Simulation summary

α-cristobalite SiO₂(101) surface with 4.9 single silanol groups per nm², O atom (in C5HCuF6O2; bonded to C and Cu; one of 2 alike) of the adsorbed product of the step O-H* + Cu(hfac)2 → O-Cu(hfac)* + Hhfac, coverage 0.61 per nm² by r2SCAN ΔSCF on r2SCAN+rVV10 geometries (remark: not checked against measurements; the product may have lower forms) => E_B(O 1s) − E_B(O 1s of O bonded to 2 H in gas-phase H₂O) -1.15 eV, initial-state O 1s chemical shift referenced to O bonded to 2 H atoms in the free H₂O molecule 2.27 eV, screening contribution to the O 1s binding energy shift with respect to O bound to 2 H atoms in gaseous H₂O -3.42 eV